Simulation summary

Mo(CO)5 on Si-terminated tetragonal MoSi2(112) with 15.7 preadsorbed Si atoms/nm², surface cell area 1.65 nm²; rev-vdW-DF2 (remark: the search may have missed a lower arrangement of the layer; the layer is metastable); shortest Mo–Si bond length between adsorbate and surface: 2.67 Å; max. Mo-C bond length (adsorbate): 2.07 Å; max. C-O bond length (adsorbate): 1.16 Å